Q: What does MS-PBEl give for ScTi3P2 (I4mm)?
A: The DOS within ~0.4 eV of E_F is 0.749 states/eV per atom.

Task: estimate the SCAN result for the neutral C interstitial (C_i) in AlPt9Ta2 (P4/mmm) (supercell of 24 atoms).
Answer: DOS within ~0.4 eV of E_F 0.445 states/eV per atom

Task: estimate the DFT (PBEsol) result for a neutral Ga-on-Sb antisite defect (GaSb) in Ga3Sc10Sb3 (P-62m) (supercell of 32 atoms).
Answer: DOS within ~0.4 eV of E_F 0.823 states/eV per atom

Q: What does DFT-LDA give for a Fe-on-In substitution (FeIn) in rock salt indium(III) phosphide (Fm-3m) (6.25% Fe doping)?
A: The DOS within ~0.4 eV of E_F is 0.506 states/eV per atom.